Simulation summary

transition-state theory on rev-vdW-DF2//r2SCAN+rVV10 (no better than guessing on published processes) run on Ru(0001) (bare) vs. β-Si3N4(0001) (OH: 6.0 nm⁻², NH: 6.0 nm⁻²), initial uptake of (1-ethyl-1,4-cyclohexadiene)(ethylbenzene)ruthenium with no inhibitor, precursor at 10 Pa (remark: this method missed its lab check on sticking probabilities; first steps on ideal surfaces, not a film's selectivity; the limits are for a further step that takes 1 s or no time; the slab has a lower form; this approach missed its lab check on selectivity; uptake on Ru(0001) may be too high; uptake on hydroxylated Si3N4 may be too low) finished: lower limit of log10 of the uptake rate on Ru(0001) over that on hydroxylated Si3N4 (150 °C) = 10.8, lower limit of log10 of the uptake rate on Ru(0001) over that on hydroxylated Si3N4 (250 °C) = 9.9, lower limit of log10 of the uptake rate on Ru(0001) over that on hydroxylated Si3N4 (350 °C) = 9.3, upper limit of log10 of the uptake rate on Ru(0001) over that on hydroxylated Si3N4 (150 °C) = 19.5, upper limit of log10 of the uptake rate on Ru(0001) over that on hydroxylated Si3N4 (250 °C) = 19.6, upper limit of log10 of the uptake rate on Ru(0001) over that on hydroxylated Si3N4 (350 °C) = 19.7